Computed values

Calculations on the reaction Ru(tmm)(CO)3* → Ru(CH2C(CH)CH2)(CO)3* + H* on Al-terminated RuAl(100) precovered with 14.9 Al per nm² (1.61 nm² cell, tmm: trimethylenemethane) with harmonic transition-state theory on optB88-vdW//rev-vdW-DF2 (remark: the same calculation in rev-vdW-DF2 missed its lab check on clean surfaces' barriers; the surface itself rearranges; the layer is metastable; a lower path, on which other bonds change too, may exist; may be too fast, as any rise to the separated fragments isn't counted) yield a reactive sticking coefficient at 300 °C (log10) of -0.6.
Calculations on the surface reaction IrCl(CO)3(ads) → IrCl(CO)2(ads) + CO(ads) on CH3-covered Ir(111) (5.8 CH3 per nm²) (A = 1.03 nm²) with harmonic transition-state theory on rev-vdW-DF2 (remark: this method missed its lab check on clean surfaces' barriers; the saddle has no imaginary mode on a rigid slab; the layer rearranges into a higher form than its reference, and a lower one may exist; may be too fast, as any rise to the separated fragments isn't counted) yield a log10 of the reactive sticking coefficient at 300 °C, neglecting site blocking by the layer of 0.0.
With harmonic transition-state theory on r2SCAN+rVV10//rev-vdW-DF2, we obtain for HCOOH* to HCO* + OH* conversion on a chd-precovered Ru(0001) surface (1.9 chd per nm²) (1.59 nm² cell, chd: 1,3-cyclohexadiene) (remark: the same calculation in rev-vdW-DF2 missed its lab check on clean surfaces' barriers; any barrier to entering the layer is left out) a log10 of the reactive sticking coefficient at 300 °C, neglecting site blocking by the layer of 0.0.
Calculations on SiHCl3* → SiCl3* + H* on Cl-precovered, Si-terminated tetragonal MoSi2(112) (8.1 Cl/nm²) (A = 1.24 nm²) with harmonic transition-state theory on RPBE//rev-vdW-DF2 (remark: the layer has a lower arrangement that the search missed; the surface itself rearranges; the layer rearranges into a higher form than its reference, and a lower one may exist; may include a further rebuilding of the surface; may be too fast, as any rise to the separated fragments isn't counted) yield a log10 of the reactive sticking coefficient at 300 °C, neglecting site blocking by the layer of -35.8.
With harmonic transition-state theory on r2SCAN+rVV10//rev-vdW-DF2, we obtain for the reaction Ni(tmeda)Cl2* → NiCl2* + tmeda* on Ni/Si-terminated NiSi(111) precovered with 5.2 Cl per nm² (1.54 nm² cell, tmeda: tetramethylethylenediamine) (remark: the same calculation in rev-vdW-DF2 missed its lab check on clean surfaces' barriers; the layer rearranges into a higher form than its reference, and a lower one may exist; the search may have missed a lower arrangement of the layer; the path may rise further; any barrier to entering the layer is left out; only an estimate, as no saddle converged; may be too fast, as any rise to the separated fragments isn't counted; may be bound too weakly, as this method favours another spin) a log10 of the reactive sticking coefficient at 300 °C, neglecting site blocking by the layer of 0.0.
With harmonic transition-state theory on rev-vdW-DF2, we obtain for the reaction CH3CH2I* → CH3CHI* + H* on Mo(110) precovered with 4.5 N(CH3)2 per nm² (1.12 nm² cell) (remark: this method missed its lab check on clean surfaces' barriers; the layer rearranges into a higher form than its reference, and a lower one may exist; may be too fast, as any rise to the separated fragments isn't counted; a reactant or product has no intact minimum; further bonds break past the saddle) a log10 of the reactive sticking coefficient at 300 °C, neglecting site blocking by the layer of -14.8.
Calculations on the reaction CoCl2* → CoCl* + Cl* on Co/Si-terminated CoSi(100) precovered with 6.8 CH3 per nm² (1.17 nm² cell) with harmonic transition-state theory on RPBE//rev-vdW-DF2 (remark: the barrier may be too high, as the path starts above the reactants' lowest state; the layer rearranges into a higher form than its reference, and a lower one may exist) yield a log10 of the reactive sticking coefficient at 300 °C, neglecting site blocking by the layer of -2.3.
With harmonic transition-state theory on rev-vdW-DF2, we obtain for the reaction Ni(CH2CHCH2)(Cp)* → Ni(CH2CHCH)(Cp)* + H* on Si-terminated NiSi2(111) precovered with 5.2 I per nm² (A = 1.15 nm²) (remark: this method missed its lab check on clean surfaces' barriers; the barrier may be too high, as the path starts above the reactants' lowest state; the barrier may be too low, as DFT didn't follow the whole path; any barrier to entering the layer is left out; may be too fast, as any rise to the separated fragments isn't counted) a log10 of the reactive sticking coefficient at 300 °C, neglecting site blocking by the layer of -4.0.
With harmonic transition-state theory on RPBE//rev-vdW-DF2, we obtain for the reaction RhCp(CO)2* → Rh(cyclo[CCHCHCHCH])(CO)2* + H* on Rh(211) precovered with 1.7 (Cp) per nm² (A = 1.78 nm²) (remark: the layer rearranges into a higher form than its reference, and a lower one may exist; the search may have missed a lower arrangement of the layer; the barrier may be too low, as DFT didn't follow the whole path; DFT didn't follow the whole path; the saddle is mainly another motion than the bond's breaking; may be too fast, as any rise to the separated fragments isn't counted) a log10 of the reactive sticking coefficient at 300 °C, neglecting site blocking by the layer of -0.7.
With harmonic transition-state theory on rev-vdW-DF2, we obtain for the reaction NbCl5* → NbCl4* + Cl* on Si-terminated NbSi2(10-12) precovered with 7.8 Cl per nm² (1.53 nm² cell) (remark: this method missed its lab check on clean surfaces' barriers; the layer has a lower arrangement that the search missed; the saddle has no imaginary mode on a rigid slab; the surface itself rearranges; the layer rearranges into a higher form than its reference, and a lower one may exist; may be too fast, as any rise to the separated fragments isn't counted) a log10 of the reactive sticking coefficient at 300 °C, neglecting site blocking by the layer of -23.9.
Calculations on the reaction Sc(acac)3* → Sc(acac)2* + acac* on Al/Sc-terminated Al3Sc(111) precovered with 10.3 Sc per nm² (2.03 nm² cell, acac: acetylacetonate) with harmonic transition-state theory on rev-vdW-DF2 (remark: this method missed its lab check on clean surfaces' barriers; the saddle has no imaginary mode on a rigid slab; may be too fast, as any rise to the separated fragments isn't counted) yield a reactive sticking coefficient at 300 °C (log10) of 0.0.
With harmonic transition-state theory on RPBE//rev-vdW-DF2, we obtain for the elementary step W(CH3)6* → W(CH3)5* + CH3* on the Si-terminated tetragonal WSi2(112) slab bearing 7.2 H per nm² (A = 1.24 nm²) (remark: any barrier to entering the layer is left out; may be too fast, as any rise to the separated fragments isn't counted) a log10 of the reactive sticking coefficient at 300 °C, neglecting site blocking by the layer of -14.9.
Calculations on SiHCl3(a) → SiCl3(a) + H(a) on Si-terminated Mo3Si(110) predosed to a coverage of 14.8 F atoms/nm² (A = 1.35 nm²) with harmonic transition-state theory on r2SCAN+rVV10//rev-vdW-DF2 (remark: the same calculation in rev-vdW-DF2 missed its lab check on clean surfaces' barriers; the layer has a lower arrangement that the search missed; the surface itself rearranges; counts from the reactant's rearranged layer; the top may be too high, as its layer is in a higher form than the reactant's; may include a further rebuilding of the surface; the barrier may be too low, as DFT didn't follow the whole path) yield a log10 of the reactive sticking coefficient at 300 °C, neglecting site blocking by the layer of -11.7.
Calculations on SiH2Cl2(a) → SiH2Cl(a) + Cl(a) on Si-terminated TaSi2(10-12) predosed to a coverage of 6.5 I atoms/nm² (A = 1.53 nm²) with harmonic transition-state theory on rev-vdW-DF2 (remark: this method missed its lab check on clean surfaces' barriers; the layer rearranges into a higher form than its reference, and a lower one may exist; the search may have missed a lower arrangement of the layer) yield a log10 of the reactive sticking coefficient at 300 °C, neglecting site blocking by the layer of -18.7.
With harmonic transition-state theory on RPBE//rev-vdW-DF2, we obtain for Si3H8* → SiH3SiH2SiH2* + H* on Si-terminated CoSi2(111) with 3.4 EtCp nm⁻² preadsorbed (A = 1.49 nm²) (remark: the layer has a lower arrangement that the search missed; the barrier may be too high, as the path starts above the reactants' lowest state) a log10 of the reactive sticking coefficient at 300 °C, neglecting site blocking by the layer of -30.2.
Calculations on the reaction Cu(P(CH3)3)(Cp)* → Cu(Cp)* + P(CH3)3* on Al-terminated θ-CuAl2(001) precovered with 2.7 CH3CH(CH2)CH3 per nm² (A = 1.83 nm²) with harmonic transition-state theory on rev-vdW-DF2 (remark: this method missed its lab check on clean surfaces' barriers; the surface itself rearranges; the layer rearranges into a higher form than its reference, and a lower one may exist; the search may have missed a lower arrangement of the layer; may be too fast, as any rise to the separated fragments isn't counted) yield a log10 of the reactive sticking coefficient at 300 °C, neglecting site blocking by the layer of 0.0.
Calculations on the reaction Hf(N(CH3)2)3(Cp)* → Hf(cyclo[CCHCHCHCH])(N(CH3)2)3* + H* on Si-terminated HfSi(210) (axes b < c < a) with harmonic transition-state theory on RPBE//rev-vdW-DF2 yield a reactive sticking coefficient at 300 °C (log10) of -22.1.
With harmonic transition-state theory on optB88-vdW//rev-vdW-DF2, we obtain for SiH4* scission to SiH3* + H* on Si-terminated PtSi (011) (axis convention b < a < c) precovered by 5.7 F nm⁻² (A = 1.58 nm²) (remark: the same calculation in rev-vdW-DF2 missed its lab check on clean surfaces' barriers; the layer has a lower arrangement that the search missed; the surface itself rearranges; counts from the reactant's rearranged layer; any barrier to entering the layer is left out) a log10 of the reactive sticking coefficient at 300 °C, neglecting site blocking by the layer of -5.5.